Fe3 Ir1 (space group P4/mmm, #123)
functional: r2SCAN meta-GGA
R(450 nm): 53 %
R(550 nm): 55 %
R(633 nm): 54 %
R(650 nm): 55 %

Cd2 Cl1 P3 (space group C2/c, #15)
functional: r2SCAN meta-GGA
heat of formation: -0.49 eV atom⁻¹